crystal	symmetry	case	theory	remark	shortest P–Al bond length, q = +3 [angstrom]
cubic ordered AlSb0.125As0.875	F-43m	interstitial P (P_i), chemically ordered alloy	DFT-HSE06	the guest may have taken a host atom's site	2.42